Formula	Space group	Case	Theory	Remark	Result
Bi2AsS	R-3m	(11-20) surface, 8.0 Å film	HSE12s+SOC	-	near-Fermi-level density of states (DOS, window half-width ≈ 0.2 eV) 0.378 states/eV per atom
Ir3HfCa2	P63/mmc	neutral Hf antisite on the Ir site, 36-atom simulation cell	DFT (PBEsol)	-	near-Fermi-level density of states (DOS, window half-width ≈ 0.4 eV) 0.641 states/eV per atom
TlCu2InCl6	R-3	-	PBEsol+U	-	calculated largest gap near E_F 1.952 eV; calculated HOMO-LUMO energy gap ΔE_HL 1.952 eV
Pb2SnS2Se	P1	neutral Sn interstitial, 36-atom cell, from the pure elements	SCAN	doubtful: it includes the strain energy of another functional's geometry	formation energy E_f 1.81 eV
Fe3Si	P63/mmc	(0001) surface plane, 6.1-Å-thick slab	rVV10	-	magnetization M 1.46 μB/atom
AlCo2W	P4/mmm	(110) surface plane, 7.6-Å-thick slab	WC	-	near-Fermi-level density of states (DOS, window half-width ≈ 0.2 eV) 0.946 states/eV per atom
Zn3Zr	P63/mmc	neutral Zn antisite on the Zr site, 24-atom simulation cell	HSE06 hybrid DFT	-	near-Fermi-level density of states (DOS, window half-width ≈ 0.4 eV) 0.367 states/eV per atom
NbCl3Br	C2/m	neutral interstitial Br, 30-atom simulation cell	r²SCAN+rVV10	-	net μ_spin per cell 1 μB; largest single-site spin moment (m_max) 0.385 μB
In3AuMg12	P4/mmm	-	r2SCAN meta-GGA	-	near-Fermi-level density of states (DOS, window half-width ≈ 0.4 eV) 0.400 states/eV per atom
Mo2Ta5	I4/mmm	-	PBEsol+DMFT	-	calculated electronic band gap 0.00 eV
Al4PAs3	P-4m2	Si substituting for P, 1 in 4	DFT-LDA	doubtful	net μ_spin per cell 0.226 μB; largest single-site spin moment (m_max) 0.091 μB
GaPd7As2	I4/mmm	Si-for-Ga substitution, 1 out of 5	DFT (PBEsol)	-	near-Fermi-level density of states (DOS, window half-width ≈ 0.4 eV) 0.355 states/eV per atom
ordered Cd0.5Zn0.5GeAs2	I-4	-	r2SCAN meta-GGA	-	unit cell dimension a 5.828 angstrom; lattice constant c 11.27 angstrom
Au2Sb	P63/mmc	(0001) surface plane, 4.3-Å-thick slab	HSE06 hybrid DFT	-	calculated electronic band gap 0.00 eV
PdIrLa2	Fm-3m	(110) surface plane, 7.6-Å-thick slab	DFT (PBEsol)	doubtful	near-Fermi-level density of states (DOS, window half-width ≈ 0.2 eV) 0.583 states/eV per atom
Zn3Zr2Hf	P4/mmm	-	DFT (PBEsol)	-	min. optical phonon freq. at Γ (imag. as negative) 87.07 cm⁻¹